HSE gives a (11-20) film of PdSe (about 11 Å thick, with S for the outermost Se) a work function of 5.79 eV.
SevenNet-l3i5 (machine-learned potential) predicts that the (001) surface plane of orthorhombic tungsten nickel silicide (WNiSi) (Pnma, #62) (6.9 Å thin film) has a surface energy of 2.45 J/m2.
GGA-PBEsol predicts that orthorhombic Cs₂PtI₂Br₂ (Pmm2, #25) has a static dielectric constant of 5.6.
HISS predicts that AuCuAg2 (P4/mmm) has a calculated band gap of 0.00 eV.
GGA-PBEsol predicts that cubic La-Pt-Bi compound La₃Pt₃Bi₄ (I4̄3d, #220) has a lattice constant a of 10.11 Å.
vdW-DF3-opt1 predicts that orthorhombic Al₃GaP₃Sb (Amm2, #38) has a calculated band gap of 0.45 eV.
GGA-PBEsol predicts that an Ir-for-In substitution (IrIn) in blue gold (AuIn₂) (on 1 of 16 sublattice sites) (remark: doubtful) has a density of states within about 0.4 eV of the Fermi level of 0.402 states/eV per atom.
GGA-PBEsol gives a neutral Al antisite on the Ir site (AlIr) in orthorhombic Ti₃Ir₂NiInAl₂ (Amm2, #38) (relative to the pure elements, supercell of 27 atoms) a formation energy of 1.42 eV.